Calculated properties

Within r²SCAN+rVV10, monoclinic BeZnAsI in P2_1/m, no. 11 is found to have a computed bandgap of 1.77 eV.